Simulation summary

| Crystal | Symmetry | Case | Theory | Result |
|---|---|---|---|---|
| 4H-SiC | P63mc | interstitial C next to interstitial H, 4H polytype, charge 0, spin 1/2, about Cs symmetry, nucleus: C with 1 C at 1.40 Å and 2 Si at 1.77 to 1.78 Å, part of the defect and with the most spin | r2SCAN on HSE06 geometries | net spin on the atom (in its Voronoi cell) 0.590 electrons |
| diamond cubic elemental silicon | No. 227 | Cr interstitial, charge +1, spin 5/2, about Td symmetry, nucleus: Si with 4 Si at 2.35 to 2.42 Å and 1 Cr at 2.75 Å, 2.75 Å from the atom with the most spin, mean of 6 alike | hybrid DFT (HSE06) | net spin on the atom (in its Voronoi cell) 0.053 electrons; net s spin on the atom (in its PAW sphere) -0.001 electrons; net p spin on the atom (in its PAW sphere) 0.007 electrons; net d spin on the atom (in its PAW sphere) 0.004 electrons |